{"compound": "CsCaBr3", "space_group": "Cmcm", "system": "(100) surface, 8.6 Å film", "method": "HSE06 hybrid DFT", "mean nearest-neighbour distance [Å]": 2.933, "vertical distance between the film's topmost and bottommost nuclei [Å]": 7.462, "smallest interatomic separation [Å]": 2.711}
{"compound": "Ga3As2Sb", "space_group": "Cmc21, #36", "system": "(110) surface plane, 8.1 Å thick film", "method": "r2SCAN meta-GGA", "electron affinity (EA) [eV]": 3.7}